With HSE06 on r²SCAN geometries, we obtain for an O atom (bonded to 2 In, 1 Ga and 1 Zn; 3.03 Å from the defect) at interstitial H (charge -1; as a hydroxyl; nearest metals Zn at 2.4 Å, Zn at 2.5 Å, Zn at 2.6 Å, In at 2.6 Å and Ga at 2.8 Å) in InGaZnO4 in the amorphous phase (remark: such values missed their lab check; a learned potential made the glass; it may ionize in a larger cell; metals trap two of the electrons, and in HSE06 such forms are almost never as stable as charge +1) a ¹⁷O quadrupole coupling constant (C_Q) of 1.92 MHz.
Calculations on an O atom (bonded to 2 In and 1 Ga; 3.30 Å from the defect) at an O vacancy (charge 0; the missing O was bonded to 1 In and 3 Ga; nearest metals In at 1.8 Å, Ga at 2.0 Å, Ga at 2.3 Å, Ga at 2.3 Å and Zn at 3.5 Å) in amorphous In-Ga-Zn oxide (In:Ga:Zn = 2:3:1) with LAK on r²SCAN geometries (remark: such values missed their lab check; a learned potential made the glass) yield a ¹⁷O quadrupole coupling constant (C_Q) of 4.92 MHz.
Calculations on an O atom (bonded to 1 In and 3 Zn at 1.92 to 2.09 Å) in amorphous In-Zn oxide (In:Zn = 1:5) (defect-free, quenched sample 1) with DFT-r2SCAN (remark: such values missed their lab check; a learned potential made the glass) yield a ¹⁷O quadrupole coupling constant (C_Q) of 2.05 MHz and an electric-field-gradient (EFG) asymmetry η of 0.81.
Calculations on an O atom (bonded to 1 In and 2 Ga at 1.85 to 2.12 Å) in amorphous indium-gallium oxide (1:2 In:Ga) (quenched structure 1, no defects) with r²SCAN with semicore states (remark: such values missed their lab check; a learned potential made the glass) yield a ¹⁷O quadrupole coupling constant (C_Q) of 4.50 MHz.